Simulation summary

fully quasi-harmonic phonons in HSE06 (with r2SCAN's k-mesh correction) predicts that α-calcium fluoride has an αV/3 (300 K, full QHA, HSE06) of 23.3 ppm/°C. Experiment gives CaF2 (Fm-3m) a linear thermal expansion coefficient of 18.7 10⁻⁶/K.
fully quasi-harmonic phonons in HSE06 (with r2SCAN's k-mesh correction) predicts that zirconium silicate (ZrSiO4) (space group I41/amd) has an αV/3 (300 K, full QHA, HSE06) of 2.9 ppm/°C. As measured, it has a linear thermal expansion coefficient of 4.2 10⁻⁶/K (zircon, 273 to 1273 K, mean over range).
fully quasi-harmonic phonons in HSE06 (with r2SCAN's k-mesh correction) gives Ga8NiSc2 (space group P4/mmm) an αV/3 (300 K, full QHA, HSE06) of 18.6 ppm/°C.
fully quasi-harmonic phonons in HSE06 (with r2SCAN's k-mesh correction) predicts that YLa3O6 (space group Ia-3) has an αV/3 (300 K, full QHA, HSE06) of 8.2 ppm/°C.
fully quasi-harmonic phonons in HSE06 (with r2SCAN's k-mesh correction) predicts that LaYO2(O2) (space group Cm) has an αV/3 (300 K, full QHA, HSE06) of 10.2 ppm/°C.
fully quasi-harmonic phonons in HSE06 (with r2SCAN's k-mesh correction) gives CdCN2 (space group R-3m) an αV/3 (300 K, full QHA, HSE06) of 13.3 ppm/°C.
fully quasi-harmonic phonons in HSE06 (with r2SCAN's k-mesh correction) predicts that ordered Mg0.25Zn0.75Te (space group I-42m) has an αV/3 (300 K, full QHA, HSE06) of 8.7 ppm/°C.
fully quasi-harmonic phonons in HSE06 (with r2SCAN's k-mesh correction) predicts that Zn2MgS3 (space group Cmc21) has an αV/3 (300 K, full QHA, HSE06) of 6.7 ppm/°C.